amorphous Ga-Zn oxide (Ga:Zn = 1:2), H atom (neighbours Ga at 1.59 Å (which has 3 O), Zn at 1.74 Å (3 O); nearest O at 2.35 and 2.52 Å) at interstitial H (charge -1; as H on metal; nearest metals Ga at 1.6 Å, Zn at 1.7 Å, Zn at 2.8 Å, Ga at 3.1 Å and Zn at 3.4 Å) | LAK on r2SCAN geometries (remark: such values missed their lab check, which had only other elements; a learned potential made the glass; usually not the lowest form at this charge; includes a lasting rearrangement of the glass) | ²H NMR quadrupolar coupling parameter C_Q 0.075 MHz | EFG tensor asymmetry 0.41
non-crystalline Ga2O3, H atom (of a hydroxyl; nearest O at 0.973 and 2.11 Å; its O has Ga at 1.89 Å (which has 4 O), Ga at 1.92 Å (4 O)) at interstitial H (charge +1; as a hydroxyl; nearest metals Ga at 2.4 Å, Ga at 2.5 Å, Ga at 2.7 Å, Ga at 3.0 Å and Ga at 3.5 Å) | HSE06 on r2SCAN geometries (remark: such values missed their lab check, which had only other elements; a learned potential made the glass; includes a lasting rearrangement of the glass) | ²H NMR quadrupolar coupling parameter C_Q 0.272 MHz | EFG tensor asymmetry 0.08